Calculated properties

crystal & space group & system & functional & calculated smallest direct gap [eV] \\
\hline
ordered Ga$_{0.5}$Al$_{0.5}$N & P4/nmm & applied [110]–[001] shear of +1.5% & GGA-PBEsol & 2.152 \\